Simulation summary

Within HSEsol, Li3Y7Ge2S8 [P1] is found to have a formation energy of -1.9 eV/atom. BaB2S [P4/nmm] was studied in r²SCAN+rVV10, where its mean surface energy of the equilibrium shape equals 0.64 J/m², its share of the equilibrium shape on its main form of face equals 62 %, its flatness of the equilibrium shape equals 3.4, its elongation of the equilibrium shape equals 1, its sphericity of the equilibrium shape equals 0.71 and its formation energy of a 5 nm particle equals -1.099 eV per atom.